First-principles data

ordered Ge₀.₃₇₅Si₀.₆₂₅ (R3m), [0001] axis strained uniaxially by -1.6% by GFN1-xTB (tight binding) -> computed energy gap 0.19 eV
BaClH (P4/nmm) by hybrid DFT (HSE06) -> computed energy gap 4.55 eV
F₆Na₂Zr (P-31m) by DFT (r2SCAN) -> computed energy gap 7.77 eV
As₂Cr (C2/m), uniaxial strain ∥ [001]: +4.5%, transverse dimensions constant by hybrid DFT (HSE06) -> computed energy gap 0.00 eV
CuGa₆Ti₃Zn₂ (C2/m) by SOGGA11 -> computed energy gap 0.00 eV
AuBrCs₂ (Fm-3m) by hybrid DFT (HSE06) -> computed energy gap 3.70 eV
Al₃CaFe₂ (P4/mmm), under +2.25% shear between [110] and [001] by hybrid DFT (HSE06) -> computed energy gap 0.00 eV
CdO₄Sc₂ (P-42m), lattice fixed to that of CdGa₂O₄ by DFT (r2SCAN) -> computed energy gap 3.27 eV